Simulation summary

Al3PAsSb (P3m1) | LDA | isotropic aggregate V_S: 3.236 km/s | θ_D from elastic constants: 374.7 K
Y2Zr4Pt5Rh (I4/mmm) | r²SCAN | isotropic aggregate V_S: 1.768 km/s | θ_D from elastic constants: 220.6 K
monoclinic GeInF5 (No. 15) | PBEsol (remark: doubtful: it relaxed to a cell whose proportions differ from the given one's by over 8%) | isotropic aggregate V_S: 1.803 km/s | θ_D from elastic constants: 235.9 K
tetragonal Ca2La4Sn2CN (No. 139) | HSE12s | isotropic aggregate V_S: 2.993 km/s | θ_D from elastic constants: 329.7 K
V2ZnPd5 (I4/mmm) | PBEsol | isotropic aggregate V_S: 2.789 km/s | θ_D from elastic constants: 384.2 K
orthorhombic PtZn3 (No. 25) | HSE06 | isotropic aggregate V_S: 2.146 km/s | θ_D from elastic constants: 294.0 K
hexagonal Y2Co2Te (No. 187) | PBEsol | isotropic aggregate V_S: 2.561 km/s | θ_D from elastic constants: 308.5 K
tetragonal Ta2Pd3Ru3Si4 (No. 139) | PET-MAD-S 1.6 (machine-learned potential) | isotropic aggregate V_S: 2.560 km/s | θ_D from elastic constants: 356.8 K
trigonal In5AlP3As3 (No. 156) | PBEsol | isotropic aggregate V_S: 2.517 km/s | θ_D from elastic constants: 282.7 K
orthorhombic Sr4SbCl5 (No. 71) | PBEsol | isotropic aggregate V_S: 2.092 km/s | θ_D from elastic constants: 219.8 K
monoclinic ScAgSSe (No. 8) | PBEsol | isotropic aggregate V_S: 1.983 km/s | θ_D from elastic constants: 245.7 K
LaLuS2F2 (C2/m) | PBEsol | isotropic aggregate V_S: 2.531 km/s | θ_D from elastic constants: 326.1 K
orthorhombic TiSn3O8 (No. 21) | r²SCAN | isotropic aggregate V_S: 3.125 km/s | θ_D from elastic constants: 443.4 K
hexagonal HfPdSi (No. 189) | r²SCAN | isotropic aggregate V_S: 2.796 km/s | θ_D from elastic constants: 368.4 K
tetragonal Ti3ReAu2 (No. 123) | PBEsol | isotropic aggregate V_S: 2.286 km/s | θ_D from elastic constants: 303.0 K
Ga2AlNP2 (I-4m2) | PBEsol | isotropic aggregate V_S: 3.771 km/s | θ_D from elastic constants: 486.5 K
orthorhombic RbAg2Cl3 (No. 71) | PBEsol | isotropic aggregate V_S: 1.329 km/s | θ_D from elastic constants: 151.1 K
monoclinic TiNiPt3 (No. 8) | EAM (force field) | isotropic aggregate V_S: 1.975 km/s | θ_D from elastic constants: 272.5 K
Mo5WCo2 (P-4m2) | EAM (force field) | isotropic aggregate V_S: 3.064 km/s | θ_D from elastic constants: 410.6 K
rhombohedral B3Al4P3As4 (No. 160) | PBEsol | isotropic aggregate V_S: 3.997 km/s | θ_D from elastic constants: 505.9 K
monoclinic ordered Cd0.5Hg0.5Se0.25S0.75 (No. 5) | Stillinger-Weber (force field) | isotropic aggregate V_S: 2.153 km/s | θ_D from elastic constants: 242.3 K
tetragonal MnFe2Co3 (No. 123) | PBEsol | isotropic aggregate V_S: 3.707 km/s | θ_D from elastic constants: 550.1 K
monoclinic Sc6AsP2Se3 (No. 12) | PET-MAD-S 1.6 (machine-learned potential) | isotropic aggregate V_S: 3.491 km/s | θ_D from elastic constants: 425.9 K
tetragonal LaMn2AlGaSi (No. 99) | PBEsol | isotropic aggregate V_S: 2.922 km/s | θ_D from elastic constants: 375.4 K